Computed values

compound; space group; functional; volume [Å³ per atom]
ordered Sn0.5Ge0.25Si0.25; R3m, No. 160; PBEsol; 27.7